DFT results

When OH(ads) on clean Ni(111) (non-dissociative adsorption, θ = 1.20 nm⁻²) is calculated with r2SCAN+rVV10, the sum of the net atomic Bader charges over the adsorbate is -0.58 e, the adsorption-induced work function change is -0.50 eV and the modulus of the adsorbate's Hirshfeld-projected spin magnetic moment is 0.09 μ_B.
We ran rev-vdW-DF2 on atomic H adsorbed on Ru(0001) precovered with 15.7 Si per nm² (1.59 nm² cell) (remark: the search may have missed a lower arrangement of the layer) and found that its Bader net charge Q_ads is -0.60 e, its work function change upon adsorption, ΔΦ is -0.09 eV and its highest adsorbate normal-mode frequency (harmonic approximation) is 2057 1/cm.